Calculated properties

1. the aqueous cleavage of the Si-Si bond of SiF3-SiH2OH (a cluster model of silicon) by water, 3 further explicit waters, in pure water, associative path: PBE0-D3(BJ)/SMD//B3LYP-D4 (remark: this method missed its lab check) Gibbs energy of the reactant complex relative to the separated reactants (25 °C) 15.6 kJ/mol, Gibbs energy of the first transition state relative to the separated reactants (Si-O forms and H transfer, 25 °C) 30.7 kJ/mol, Gibbs energy of the first intermediate relative to the separated reactants (adduct, 25 °C) 4.7 kJ/mol, Gibbs energy of the second transition state relative to the separated reactants (Si-Si breaks, 25 °C) 93.0 kJ/mol, Gibbs energy of the second intermediate relative to the separated reactants (with the bond broken and a new group on the center, 25 °C) 68.1 kJ/mol, Gibbs energy of the third transition state relative to the separated reactants (2 H transfers, 25 °C) 92.2 kJ/mol
2. Ge-O bond breaking by HF(aq) plus H3O⁺(aq) in GeO2 modeled as a Ge(OGeH3)2(OH)-OGeH3 cluster, 3 additional explicit water molecules, 1 M preassociated etchant, associative pathway: r2SCAN-D4/SMD//B3LYP-D4 (remark: this method missed its lab check) Gibbs energy of the reactant complex relative to the separated reactants (25 °C) 7.2 kJ/mol, Gibbs energy of the first transition state relative to the separated reactants (Ge-F forms and 2 H transfers, 25 °C) 30.9 kJ/mol, Gibbs energy of the intermediate relative to the separated reactants (adduct, 25 °C) -1.3 kJ/mol, Gibbs energy of the second transition state relative to the separated reactants (Ge-O breaks, 25 °C) 17.5 kJ/mol, Gibbs energy of the product complex relative to the separated reactants (25 °C) 6.1 kJ/mol
3. the aqueous cleavage of the In-O bond of In(OH)2(H2O)-OIn(OH)2(H2O) (a cluster model of In2O3) by water (helped by NH3), 3 further explicit waters, etchant at 1 mol/L, hydrolysis: ωB97M-V/C-PCM//B3LYP-D4 (remark: this method missed its lab check; includes the metal's uptake of water; the metal may hold too few waters; forms with a further bridge, which can be much lower, were left out) Gibbs energy of the reactant complex relative to the separated reactants (25 °C) -79.5 kJ/mol, Gibbs energy of the product complex relative to the separated reactants (25 °C) -34.8 kJ/mol
4. aqueous-phase Si–N bond scission by F⁻/NH4⁺ in the SiN_x model cluster Si(NHSiH3)(NH2)2-NHSiH3, 3 additional explicit water molecules, 1 M preassociated etchant, associative pathway: r2SCAN-D4/SMD//B3LYP-D4 (remark: this method missed its lab check) Gibbs energy of the reactant complex relative to the separated reactants (25 °C) 14.5 kJ/mol, Gibbs energy of the first transition state relative to the separated reactants (Si-F forms, 25 °C) 43.7 kJ/mol, Gibbs energy of the first intermediate relative to the separated reactants (adduct, 25 °C) 28.6 kJ/mol, Gibbs energy of the second transition state relative to the separated reactants (H transfer, 25 °C) 30.8 kJ/mol, Gibbs energy of the second intermediate relative to the separated reactants (adduct, 25 °C) 21.6 kJ/mol, Gibbs energy of the third transition state relative to the separated reactants (Si-N breaks, 25 °C) 34.5 kJ/mol
5. breaking of the Si-N bond by HF2⁻(aq) in SiN_x modeled as the cluster Si(NH2)2(OH)-NHSiH3, 1 extra explicit H2O, 1 M etchant, associative mechanism: DLPNO-CCSD(T)/CBS//B3LYP-D4 plus ωB97M-V/SMD solvation (remark: this method missed its lab check; with so few waters the separated reactants lie too high, so the etchant seems too reactive) Gibbs energy of the reactant complex relative to the separated reactants (25 °C) 17.2 kJ/mol, Gibbs energy of the first transition state relative to the separated reactants (Si-F forms, 25 °C) 59.6 kJ/mol, Gibbs energy of the first intermediate relative to the separated reactants (adduct, 25 °C) -15.5 kJ/mol, Gibbs energy of the second transition state relative to the separated reactants (H transfer, 25 °C) 56.6 kJ/mol, Gibbs energy of the second intermediate relative to the separated reactants (adduct, 25 °C) 53.5 kJ/mol, Gibbs energy of the third transition state relative to the separated reactants (H transfer, 25 °C) 55.6 kJ/mol
6. Si–O scission (cluster: Si(CH3)(OH)2-OSiH3, model for: low-k OSG, etchant: aq. HF2⁻), explicit solvation by 6 further H2O, 1 mol dm⁻³ etchant, by an associative mechanism: PBE0-D3(BJ)/SMD//B3LYP-D4 (remark: this method missed its lab check) Gibbs energy of the reactant complex relative to the separated reactants (25 °C) 10.1 kJ/mol, Gibbs energy of the first transition state relative to the separated reactants (Si-F forms, 25 °C) 62.3 kJ/mol, Gibbs energy of the intermediate relative to the separated reactants (adduct, 25 °C) 50.1 kJ/mol, Gibbs energy of the second transition state relative to the separated reactants (Si-O breaks and H transfer, 25 °C) 55.2 kJ/mol, Gibbs energy of the product complex relative to the separated reactants (25 °C) 7.7 kJ/mol
7. the aqueous cleavage of the Hf-N bond of HfF3-NHHf(OH)3 (a cluster model of the oxidised surface of a nitride of Hf) by acid hydrolysis with H3O⁺, 3 further explicit waters, etchant at 1 mol/L, hydrolysis: PBE0-D3(BJ)/SMD//B3LYP-D4 (remark: this method missed its lab check; includes the metal's uptake of water; the metal may hold too few waters; forms with a further bridge, which can be much lower, were left out) Gibbs energy of the reactant complex relative to the separated reactants (25 °C) -185.6 kJ/mol, Gibbs energy of the transition state relative to the separated reactants (Hf-N breaks, 25 °C) -115.5 kJ/mol, Gibbs energy of the product complex relative to the separated reactants (25 °C) -233.2 kJ/mol
8. OH⁻ attack on a Si(OSiH3)F2-OSiH3 cluster representing SiO2 with Si–O bond rupture in aqueous medium, explicit solvation by 6 further H2O, 1 mol dm⁻³ etchant, by an associative mechanism: r2SCAN-D4/SMD//B3LYP-D4 (remark: this method missed its lab check) Gibbs energy of the reactant complex relative to the separated reactants (25 °C) 29.5 kJ/mol, Gibbs energy of the first transition state relative to the separated reactants (Si-O forms and H transfer, 25 °C) 37.7 kJ/mol, Gibbs energy of the first intermediate relative to the separated reactants (adduct, 25 °C) -49.0 kJ/mol, Gibbs energy of the second transition state relative to the separated reactants (Si-O forms, 25 °C) -7.3 kJ/mol, Gibbs energy of the second intermediate relative to the separated reactants (adduct, 25 °C) -14.5 kJ/mol, Gibbs energy of the third transition state relative to the separated reactants (2 H transfers, 25 °C) 4.7 kJ/mol
9. the aqueous cleavage of the Ge-Ge bond of Ge(OH)3-GeH3 (a cluster model of germanium) by F⁻ with NH4⁺, 3 further explicit waters, etchant at 1 mol/L, its parts already together, associative path: LC-ωPBE-D3(BJ)/SMD//B3LYP-D4 (remark: this method missed its lab check) Gibbs energy of the reactant complex relative to the separated reactants (25 °C) 26.2 kJ/mol, Gibbs energy of the first transition state relative to the separated reactants (Ge-F forms, 25 °C) 36.8 kJ/mol, Gibbs energy of the first intermediate relative to the separated reactants (adduct, 25 °C) 36.3 kJ/mol, Gibbs energy of the second transition state relative to the separated reactants (Ge-Ge breaks, 25 °C) 147.2 kJ/mol, Gibbs energy of the second intermediate relative to the separated reactants (with the bond broken and a new group on the center, 25 °C) 141.9 kJ/mol, Gibbs energy of the third transition state relative to the separated reactants (H transfer, 25 °C) 144.8 kJ/mol
10. the aqueous cleavage of the Ge-O bond of Ge(OH)3-OSiH3 (a cluster model of SiGe's oxide) by OH⁻, 2 further explicit waters, etchant at 1 mol/L, associative path: PBE0-D3(BJ)/SMD//B3LYP-D4 (remark: this method missed its lab check) Gibbs energy of the reactant complex relative to the separated reactants (25 °C) -23.2 kJ/mol, Gibbs energy of the first transition state relative to the separated reactants (Ge-O forms and H transfer, 25 °C) 15.0 kJ/mol, Gibbs energy of the intermediate relative to the separated reactants (adduct, 25 °C) -30.6 kJ/mol, Gibbs energy of the second transition state relative to the separated reactants (Ge-O breaks, 25 °C) -8.2 kJ/mol, Gibbs energy of the product complex relative to the separated reactants (25 °C) -34.4 kJ/mol
11. reaction Si(OH)3-OHf(OH)3 + HF2⁻ (aqueous Si–O cleavage, Hf silicate cluster model), explicit solvation by 3 further H2O, 1 mol dm⁻³ etchant, by an associative mechanism: PBE0-D3(BJ)/SMD//B3LYP-D4 (remark: this method missed its lab check; includes the metal's uptake of water; the metal may hold too few waters; forms with a further bridge, which can be much lower, were left out) Gibbs energy of the reactant complex relative to the separated reactants (25 °C) -48.1 kJ/mol
12. scission of the boron–oxygen bond of BF2-OSi(OH)3, a cluster model of borosilicate glass, by HF2⁻ accompanied by NH4⁺ in water, 3 additional explicit water molecules, 1 M preassociated etchant, associative pathway: r2SCAN-D4/SMD//B3LYP-D4 (remark: this method missed its lab check) Gibbs energy of the reactant complex relative to the separated reactants (25 °C) 1.6 kJ/mol, Gibbs energy of the first intermediate relative to the separated reactants (adduct, 25 °C) -69.0 kJ/mol, Gibbs energy of the second transition state relative to the separated reactants (H transfer, 25 °C) -7.5 kJ/mol, Gibbs energy of the second intermediate relative to the separated reactants (adduct, 25 °C) -34.4 kJ/mol, Gibbs energy of the product complex relative to the separated reactants (25 °C) -77.1 kJ/mol
13. oxidation of the Si-Si bond of cluster-model silicon, SiH3-SiH3, by the HO2⁻ ion in water, 6 extra explicit H2O, [etchant] = 1 M, multistep oxidation pathway: r2SCAN-D4/SMD//B3LYP-D4 (remark: this method missed its lab check) Gibbs energy of the reactant complex relative to the separated reactants (25 °C) 20.1 kJ/mol, Gibbs energy of the first transition state relative to the separated reactants (Si-O forms, 25 °C) 35.6 kJ/mol, Gibbs energy of the intermediate relative to the separated reactants (with the bond whole, 25 °C) 26.4 kJ/mol, Gibbs energy of the second transition state relative to the separated reactants (Si-O forms, Si-Si breaks and O-O breaks, 25 °C) 26.9 kJ/mol, Gibbs energy of the product complex relative to the separated reactants (25 °C) -489.3 kJ/mol
14. the aqueous cleavage of the Al-N bond of Al(OH)2(H2O)-NHAl(OH)2(H2O) (a cluster model of AlN) by HCl, 3 further explicit waters, etchant at 1 mol/L, its parts already together, direct path with no adduct: PBE0-D3(BJ)/SMD//B3LYP-D4 (remark: this method missed its lab check; includes the metal's uptake of water; the metal may hold too few waters; forms with a further bridge, which can be much lower, were left out) Gibbs energy of the reactant complex relative to the separated reactants (25 °C) -36.1 kJ/mol, Gibbs energy of the transition state relative to the separated reactants (Al-Cl forms and Al-N breaks, 25 °C) 22.5 kJ/mol, Gibbs energy of the product complex relative to the separated reactants (25 °C) -73.4 kJ/mol
15. aqueous oxidation of the Si-As bond of SiH2(OH)-AsH2 (a cluster model of arsenic-doped silicon) by H2O2 with NH3, extra explicit H2O: 3, etchant: 1 M and preassociated, oxidation: multistep: LC-ωPBE-D3(BJ)/SMD//B3LYP-D4 (remark: this method missed its lab check) Gibbs energy of the reactant complex relative to the separated reactants (25 °C) 20.6 kJ/mol, Gibbs energy of the first transition state relative to the separated reactants (Si-O forms and H transfer, 25 °C) 49.5 kJ/mol, Gibbs energy of the intermediate relative to the separated reactants (adduct, 25 °C) 36.0 kJ/mol, Gibbs energy of the second transition state relative to the separated reactants (As-O forms, Si-As breaks, O-O breaks and H transfer, 25 °C) 76.1 kJ/mol, Gibbs energy of the product complex relative to the separated reactants (25 °C) -363.5 kJ/mol
16. the aqueous oxidation of the Si-H bond of SiH(GeH3)2-H (a cluster model of SiGe) by H2O2 with HF, 3 further explicit waters, etchant at 1 mol/L, its parts already together, multistep oxidation: PBE0-D3(BJ)/SMD//B3LYP-D4 (remark: this method missed its lab check) Gibbs energy of the reactant complex relative to the separated reactants (25 °C) 23.2 kJ/mol, Gibbs energy of the first transition state relative to the separated reactants (Si-O forms and H transfer, 25 °C) 135.2 kJ/mol, Gibbs energy of the intermediate relative to the separated reactants (adduct, 25 °C) 102.4 kJ/mol, Gibbs energy of the second transition state relative to the separated reactants (H-O forms, Si-H breaks and O-O breaks, 25 °C) 130.5 kJ/mol, Gibbs energy of the product complex relative to the separated reactants (25 °C) -389.2 kJ/mol
17. wet-etch reaction in which liquid water breaks the Si-Si bond of silicon modeled as a SiH2(SiH3)-SiH3 cluster, model with 2 extra explicit waters, reacting directly in pure water without forming an adduct: ωB97M-V/SMD//B3LYP-D4 (remark: this method missed its lab check) Gibbs energy of the reactant complex relative to the separated reactants (25 °C) 24.0 kJ/mol, Gibbs energy of the transition state relative to the separated reactants (Si-O forms, Si-Si breaks and H transfer, 25 °C) 151.3 kJ/mol, Gibbs energy of the product complex relative to the separated reactants (25 °C) -44.9 kJ/mol
18. aqueous-phase Hf–O bond scission in the cluster model Hf(OH)3–OY(OH)2(H2O) of doped or mixed HfO2, etchant HF2⁻, extra explicit waters: 3, etchant: 1 M, path: new group binds to the metal first: r2SCAN-D4/SMD//B3LYP-D4 (remark: this method missed its lab check; includes the metal's uptake of water; the metal may hold too few waters; forms with a further bridge, which can be much lower, were left out) Gibbs energy of the reactant complex relative to the separated reactants (25 °C) -109.0 kJ/mol, Gibbs energy of the second transition state relative to the separated reactants (Hf-F forms, 25 °C) -106.1 kJ/mol, Gibbs energy of the second intermediate relative to the separated reactants (with the bond whole and a new group other than water on the metal, 25 °C) -174.2 kJ/mol, Gibbs energy of the third transition state relative to the separated reactants (Hf-O breaks, 25 °C) -109.7 kJ/mol
19. aqueous reaction of HF2⁻ and NH4⁺ with Si(NH2)(OH)2-NH2 (a model cluster for Si3N4) that breaks the Si–N bond, 3 additional explicit water molecules, 1 M preassociated etchant, associative pathway: ωB97M-V/C-PCM//B3LYP-D4 (remark: this method missed its lab check) Gibbs energy of the reactant complex relative to the separated reactants (25 °C) 5.4 kJ/mol, Gibbs energy of the first transition state relative to the separated reactants (Si-F forms, 25 °C) 29.9 kJ/mol, Gibbs energy of the intermediate relative to the separated reactants (adduct, 25 °C) -27.3 kJ/mol, Gibbs energy of the second transition state relative to the separated reactants (Si-N breaks, 25 °C) -18.7 kJ/mol, Gibbs energy of the product complex relative to the separated reactants (25 °C) -29.7 kJ/mol
20. aqueous cleavage of the Si-O bond of SiF-O at a bridgehead of the cage Si(OSiH2O)3SiH (a cluster model of SiO2) by H3PO4, explicit solvation by 3 further H2O, 1 mol dm⁻³ etchant, by an associative mechanism: PBE0-D3(BJ)/SMD//B3LYP-D4 (remark: this method missed its lab check) Gibbs energy of the reactant complex relative to the separated reactants (25 °C) 32.8 kJ/mol, Gibbs energy of the first transition state relative to the separated reactants (Si-O forms, 25 °C) 61.3 kJ/mol, Gibbs energy of the intermediate relative to the separated reactants (adduct, 25 °C) 46.7 kJ/mol, Gibbs energy of the second transition state relative to the separated reactants (Si-O breaks and H transfer, 25 °C) 57.5 kJ/mol, Gibbs energy of the product complex relative to the separated reactants (25 °C) 8.6 kJ/mol
21. Ge-Ge bond cleavage by HF in the germanium cluster model Ge(OH)2F-GeH3 in water, explicit solvation by 3 further H2O, 1 mol dm⁻³ etchant, by an associative mechanism: ωB97M-V/C-PCM//B3LYP-D4 (remark: this method missed its lab check) Gibbs energy of the reactant complex relative to the separated reactants (25 °C) 20.4 kJ/mol, Gibbs energy of the first transition state relative to the separated reactants (Ge-F forms and 2 H transfers, 25 °C) 48.0 kJ/mol, Gibbs energy of the first intermediate relative to the separated reactants (adduct, 25 °C) 8.3 kJ/mol, Gibbs energy of the second transition state relative to the separated reactants (Ge-Ge breaks and H transfer, 25 °C) 177.2 kJ/mol, Gibbs energy of the second intermediate relative to the separated reactants (with the bond broken and a new group on the center, 25 °C) 172.7 kJ/mol, Gibbs energy of the product complex relative to the separated reactants (25 °C) 29.8 kJ/mol
22. Si-Si bond cleavage at SiH(OH)-SiH2 in the ring SiH(OH)(SiH2)5 by OH⁻ in aqueous solution (a-Si cluster model), explicit solvation by 3 further H2O, 1 mol dm⁻³ etchant, by an associative mechanism: ωB97M-V/C-PCM//B3LYP-D4 (remark: this method missed its lab check) Gibbs energy of the reactant complex relative to the separated reactants (25 °C) -14.8 kJ/mol, Gibbs energy of the first transition state relative to the separated reactants (Si-O forms, 25 °C) 32.3 kJ/mol, Gibbs energy of the first intermediate relative to the separated reactants (adduct, 25 °C) 1.9 kJ/mol, Gibbs energy of the second transition state relative to the separated reactants (Si-Si breaks, 25 °C) 3.2 kJ/mol, Gibbs energy of the second intermediate relative to the separated reactants (with the bond broken and a new group on the center, 25 °C) -24.3 kJ/mol, Gibbs energy of the third transition state relative to the separated reactants (H transfer, 25 °C) -12.3 kJ/mol
23. the aqueous cleavage of the Si-Ge bond of Si(GeH3)(OH)2-GeH3 (a cluster model of SiGe) by OH⁻, 4 further explicit waters, etchant at 1 mol/L, associative path: ωB97M-V/SMD//B3LYP-D4 (remark: this method missed its lab check) Gibbs energy of the reactant complex relative to the separated reactants (25 °C) -20.5 kJ/mol, Gibbs energy of the first transition state relative to the separated reactants (Si-O forms, 25 °C) 36.0 kJ/mol, Gibbs energy of the first intermediate relative to the separated reactants (adduct, 25 °C) 1.4 kJ/mol, Gibbs energy of the second intermediate relative to the separated reactants (with the bond broken and a new group on the center, 25 °C) -44.3 kJ/mol, Gibbs energy of the third transition state relative to the separated reactants (H transfer, 25 °C) -30.2 kJ/mol, Gibbs energy of the product complex relative to the separated reactants (25 °C) -111.2 kJ/mol
24. Ge–Si bond oxidation in GeH2F-SiH3 (SiGe cluster model) by aqueous H2O2, 3 extra explicit H2O, [etchant] = 1 M, multistep oxidation pathway: ωB97M-V/C-PCM//B3LYP-D4 (remark: this method missed its lab check) Gibbs energy of the reactant complex relative to the separated reactants (25 °C) 19.8 kJ/mol, Gibbs energy of the intermediate relative to the separated reactants (with the bond whole, 25 °C) 76.8 kJ/mol, Gibbs energy of the second transition state relative to the separated reactants (Ge-O forms, Ge-Si breaks and O-O breaks, 25 °C) 111.5 kJ/mol, Gibbs energy of the product complex relative to the separated reactants (25 °C) -431.2 kJ/mol